Formula & Symmetry & Theory & Magnetic moment per atom [μ_B/atom] \\
\hline
Ag$_{3}$GeS$_{3}$ & R$\bar{3}$ & PBE & 0.0 \\